Simulation summary

Formula & Space group & System & Method & Energy in LDA above the mixture of its competing phases [meV per atom] \\
\hline
trigonal CsCu$_{3}$Se$_{2}$ & P$\bar{3}$m1, #164 & compare: mixture & LDA against the same mixture & 110 \\